Calculations on MgCd$_{2}$Te$_{3}$ (space group P3m1) with PBE+D3 yield a calculated smallest direct gap of 1.143 eV. With HSE06@PBE, we obtain for sellaite (magnesium difluoride) (-0.5% biaxial strain in the (001) plane) a calculated smallest direct gap of 9.381 eV. When unstrained MgF2 (P42/mnm) is measured, the optical gap is 11.8 eV (single crystal, approximate one-photon absorption edge). Calculations on RbInClBr (space group P4mm) with GW (G0W0@PBE) yield a calculated smallest direct gap of 4.368 eV. Calculations on a sheet of AuCl (+1% biaxial strain in its plane) with HSE06 yield a calculated smallest direct gap of 3.494 eV. Calculations on RuIn3 (space group P42/mnm) with PBE yield a calculated smallest direct gap of 0.621 eV. With GLLB-SC, we obtain for LiZnNbO4 (space group P4122) (+1.6% uniaxial strain along [001]) a calculated smallest direct gap of 5.350 eV. Calculations on Sn4S7Se (space group Pm) (+3% uniaxial strain along [100], other dimensions held) with HSE06@PBE yield a calculated smallest direct gap of 1.673 eV. Calculations on LaLuTa$_{2}$O$_{8}$ (space group C2) (-1.2% biaxial strain in the (100) plane) with r2SCAN+rVV10 yield a calculated smallest direct gap of 4.512 eV.